First-principles data

| Crystal | Theory | Result |
|---|---|---|
| AlH2Cl adsorbed on Al/Cu-terminated η2-CuAl(001) (axes b < c < a) | rev-vdW-DF2 | zero-point energy change on adsorption 0.07 eV; net Bader charge on the adsorbate -0.70 e; work function change on adsorption (one adsorbate per 1.23 nm²) 0.65 eV; highest harmonic wavenumber of the adsorbate 1496 cm-1 |
| SiH3CH3/MoSi2(10-11) (hexagonal phase, Si termination) | rev-vdW-DF2 | zero-point energy change on adsorption 0.01 eV; net Bader charge on the adsorbate -0.02 e; work function change on adsorption (one adsorbate per 1.07 nm²) -0.15 eV; highest harmonic wavenumber of the adsorbate 3021 cm-1 |